Calculated properties

diffusion of the pair of substitutional As and a vacancy on Si sites along the (113) twin boundary in C54 TiSi2, taking a as the shortest and c as the longest cell axis by PBEsol (remark: not checked against measurements) => energy of the defect at the boundary minus that of the same defect in bulk TiSi₂ -1.96 eV
diffusion of the interstitial O along the coincidence interface of C54 TiSi2(001) with N-terminated TiN(111), TiN strained -3.1% and -3.6% to fit a 7:19 ratio of surface cells at 4.2° rotation, in the setting with a shortest and c longest by RPBE (remark: the same calculation in r2SCAN missed its lab check; an idealized interface; some host atoms leave their sites in the lowest form) => energy of the defect at the boundary minus that of the same defect in bulk TiSi₂ -2.40 eV